[PBEsol] LaSnPb2 in P4/mmm (remark: doubtful: it includes the strain energy of another functional's geometry): energy of mixing from LaPb3 and LaSn3 in the Pm-3m structure = 7.336 meV/atom